First-principles data

We ran r2SCAN+rVV10 on trigonal Ge3SSe2Te3 (#156) and found that its cell volume per atom is 25.0 Å³ per atom.
When Cd3Mg5Se4Te4 (R3m) is calculated with PET-OMat-S (machine-learned potential), the cell volume per atom is 31.5 Å³ per atom.
When orthorhombic Hf4TiAl3 (#69) is calculated with PBEsol, the cell volume per atom is 18.5 Å³ per atom.
When orthorhombic InGa2Sc3N6 (#38) (-1% biaxial strain in the (001) plane) is calculated with PBEsol, the cell volume per atom is 12.6 Å³ per atom.